SiO2 on Si(001) (model 4), Si atom (bonded to 1 F at 1.57 Å and 3 O at 1.61 to 1.62 Å; bonded to the added F; 3.4 Å into the amorphous SiO2 from the interface) at a Si dangling bond (backed by three O) with added F (charge 0; 2.6 Å into the amorphous SiO2 from the interface) in a stack by HSE06 ΔSCF (remark: atoms' shifts narrowly missed their lab check; one small model of the interface; the frozen core made Si's shifts 12% too large in test molecules; includes this model's interface dipole) → Si 2p core-level shift relative to the mean binding energy inside defect-free Si 4.13 eV
SiO2 on 4H-SiC(11-20), Si atom (bonded to 4 C at 1.87 to 1.95 Å; 3.0 Å from the defect's centre; 3.8 Å into the 4H-SiC from the interface) at a Si vacancy (charge -1; spin moment 1 μB; 2.2 Å into the 4H-SiC from the interface) in a stack by r2SCAN ΔSCF on HSE06 geometries (remark: atoms' shifts narrowly missed their lab check; one small model of the interface; the mean of any spin-split line; includes a wider rearrangement of the stack; atoms move off their sites; the frozen core made Si's shifts 12% too large in test molecules) → ΔEB(Si 2p) relative to the same atom in the defect-free system -0.32 eV